First-principles data

We ran r2SCAN meta-GGA on W$_{9}$FeAl [R3m, No. 160] and found that its shear modulus is 124 GPa and its Young's modulus is 322 GPa.
We ran r2SCAN+rVV10 on K2Hf3Pd9As3P4 [P-6] and found that its shear modulus is 54 GPa and its Young's modulus is 142 GPa.
We ran r2SCAN meta-GGA on W$_{4}$CoSi [P4/mcc, No. 124] and found that its shear modulus is 157 GPa and its Young's modulus is 403 GPa.
We ran r2SCAN+D4 on H2Si2O3 [R-3m] and found that its shear modulus is 29 GPa and its Young's modulus is 73 GPa.